Calculated properties

calcium- and titanium-codoped wurtzite AlN, with 4.17% and 4.17% of cation sites occupied, respectively, 0 GPa, Al₄₄Ca₂Ti₂N₄₈ quasirandom supercell, single configuration / LDA / static permittivity perpendicular to c (at fixed strain) 8.64 / static permittivity along c (at fixed strain) 10.51
beryllium- and hafnium-codoped wurtzite AlN, with 4.17% and 4.17% of cation sites occupied, respectively, 0 GPa, Al₄₄Be₂Hf₂N₄₈ quasirandom supercell, single configuration / LDA / static permittivity perpendicular to c (at fixed strain) 8.48 / static permittivity along c (at fixed strain) 10.24